Calculated properties

At the ωB97M-V//ωB97X-D3(BJ) level, the gas-phase formation of TiH3Br and BH2Br from TiH2Br2 and BH3 via ligand exchange (remark: not checked against measurements) shows a reaction enthalpy ΔHr (298 K) of 112.3 kJ/mol, a Gibbs free energy of reaction at 100 °C and 1 bar of 108.1 kJ/mol, a Gibbs free energy of reaction at 200 °C and 1 bar of 106.7 kJ/mol, a Gibbs free energy of reaction at 300 °C and 1 bar of 105.2 kJ/mol and a Gibbs free energy of reaction at 400 °C and 1 bar of 103.6 kJ/mol.

At the PBEsol on HSE06 geometries level, the (Ca_Al–H_i) defect complex in wurtzite AlN [P63mc, no. 186] (charge +1, spin 1/2, about C1 symmetry, nucleus: Al with 4 N at 1.86 to 1.90 Å, 1.9 Å from the atom with the most spin) (remark: the isotropic part lacks core polarization) shows an isotropic component of the aluminum-27 hyperfine interaction of -19.6 MHz and an axial part b of the aluminum-27 hyperfine interaction (A∥ = A_iso + 2b) of 0.47 MHz.

At the level of a mean-field microkinetic model on r2SCAN+rVV10//rev-vdW-DF2 (worse than guessing on published processes), thermal ALD of Ni on Ni(111) from Ni(CO)4, then (CH3)3CNH2 (doses: 10 Pa for 2 s then 100 Pa for 10 s, with 5 s purges) (remark: this model missed its lab check; the model has no sink for the precursor's carbon, so any that stays limits growth; unlimited, CVD-like growth from an endless supply of gas, with solid C favoured; not yet steady) shows a net Ni growth per cycle at 400 °C of 94000 atoms/nm².

According to DD-r2SCAN, Ga_Sb in zinc-blende GaSb [F-43m, no. 216] (lowest-energy structure taken separately for each charge) (remark: not checked against measurements) has an isotropic elastic dipole in charge state -2 with the Fermi level at the VBM (positive for lattice expansion) of -3.0 eV.